Computed values

compound & symmetry & system & functional & remark & result \\
\hline
anti-K2NiF4-type K$_4$OBr$_2$ & - & (100)-oriented surface, 12.8 Å thick film & HSEsol+SOC & - & calculated min. direct gap 2.078 eV \\
L12 Pt$_3$In & - & Rh atom occupying an In lattice site, 1/8 substitution & DFT-HSE06 & doubtful: it includes the strain energy of another functional's geometry & substitution energy E$_{sub}$ 2.67 eV \\
ZrCuGa & P-6m2, No. 187 & - & DFT-r2SCAN & - & unit-cell parameter a 4.164 Å; unit-cell parameter c 6.596 Å \\
NiAgF$_2$ & R-3m, No. 166 & (11-20)-oriented surface, 4.4 Å thick film & DFT-r2SCAN & doubtful & average DOS within approximately ±0.2 eV of the Fermi level 0.383 states/eV per atom; spin polarisation of the electronic states near the Fermi level -77.43 % \\
CaCo$_2$Si$_2$N & I4/mmm, No. 139 & - & DFT-PBEsol & - & lowest optical-branch frequency at the BZ center (negative for an imaginary mode) 143.3 cm^-1 \\
HfPd12In3 & P4/mmm & Pt substituting for Pd (site 2 of 5), 1 in 24 & MS1 & - & average DOS within approximately ±0.4 eV of the Fermi level 0.648 states/eV per atom \\
ordered ZnSe$_{0.125}$Te$_{0.875}$ & P3m1, No. 156 & neutral missing Te atom (site 1 of 7), 48-site supercell & DFT-r2SCAN & - & calculated maximum bandgap in the neighbourhood of the Fermi energy 1.138 eV; calculated E$_{LUMO}$ − E$_{HOMO}$ 1.138 eV \\
Ni$_6$Cu$_5$Al & Immm, No. 71 & (001)-oriented surface, 16.0 Å thick film & vdW-DF2 & doubtful: it includes the strain energy of another functional's geometry & γ$_{surf}$ 1.32 J/m^2 \\
BaPd$_5$ & P6/mmm, No. 191 & Cd atom occupying a Pd lattice site (6-fold site), 1/30 substitution & PBEsol+DMFT & - & largest persistent d-electron local moment in the paramagnet 0.075 μ_B; maximum short-time (τ = 0) d-shell moment 0.613 μ_B \\
Fe$_7$GaAl$_4$ & P-3m1, No. 164 & (10-10)-oriented surface, 7.0 Å thick film & HISS & doubtful: the cells may differ in a second way, such as a distortion that only some of them made, so their differences needn't come from the stated change & average DOS within approximately ±0.2 eV of the Fermi level 0.191 states/eV per atom; spin polarisation of the electronic states near the Fermi level 22.65 %; largest atomic spin magnetic moment 3.183 μ_B \\
Nb$_5$Bi & Cmmm, No. 65 & (100)-oriented surface, 9.2 Å thick film & AM05 & doubtful: it includes the strain energy of another functional's geometry & γ$_{surf}$ 1.94 J/m^2 \\
RhPd & - & thin film exposing the (0001) face, approximately 9 Å in thickness, {0001}-oriented with respect to the parent hexagonal axes & PBEsol+SOC & - & vacuum work function 5.24 eV \\
ordered SiS$_{0.5}$Se$_{1.5}$ & Cm, No. 8 & - & PBEsol+D3(BJ) & - & average ε$_∞$ 4.931; n$_{avg}$ (long-wavelength limit, mean over directions) 2.221 \\
CoCu$_2$ & P2/m, No. 10 & (001)-oriented surface, 18.5 Å thick film & DFT-HSE06 & - & average DOS within approximately ±0.2 eV of the Fermi level 0.256 states/eV per atom; spin polarisation of the electronic states near the Fermi level -11.69 %; largest atomic spin magnetic moment 2.221 μ_B \\
L10 CoNi & P4/mmm, No. 123 & neutral O interstitial, 32-site supercell & N12 & doubtful & cell spin magnetic moment 34.41 μ_B \\
PtAg3 & Pm-3m & - & AM05 & - & average DOS within approximately ±0.4 eV of the Fermi level 0.360 states/eV per atom \\
Heusler InCu2Ho & - & - & DFT-PBEsol & - & average DOS within approximately ±0.4 eV of the Fermi level 1.623 states/eV per atom; spin polarisation of the electronic states near the Fermi level -72.58 %; largest atomic spin magnetic moment 3.645 μ_B \\
Ba3CaTe4 & P2/c & neutral Ar interstitial, 32-atom cell & r²SCAN+D4 & - & calculated maximum bandgap in the neighbourhood of the Fermi energy 1.885 eV; calculated E$_{LUMO}$ − E$_{HOMO}$ 1.885 eV \\
WGe$_2$ (tungsten digermanide) & I4/mmm, No. 139 & - & DFT-PBEsol & - & formation enthalpy -0.03 eV/atom \\
MgYAuAg & - & thin film exposing the (110) face, film thickness ~7 Å & HSEsol & - & average DOS within approximately ±0.2 eV of the Fermi level 0.510 states/eV per atom \\
MnFeGa & I4mm, No. 107 & neutral missing Ga atom, 27-atom supercell, referenced to the pure elements & DFT-PBEsol & doubtful & ΔE$_f$ 1.94 eV \\
CaRhNiSi2 & I-4m2 & neutral Rh-on-Si antisite, 25-atom cell, from the pure elements & DFT-PBEsol & - & ΔE$_f$ 1.63 eV \\
Ca2MgIn6 & - & (10-10) film, about 11 Å thick (on the ordered crystal's own axes), with Ga for the outermost In & DFT (LDA) & - & average DOS within approximately ±0.2 eV of the Fermi level 0.406 states/eV per atom \\
AlP (aluminum phosphide) & P4$_2$/mnm, No. 136 & (001)-oriented surface, 11.7 Å thick film & WC & doubtful: it includes the strain energy of another functional's geometry & γ$_{surf}$ 0.92 J/m^2 \\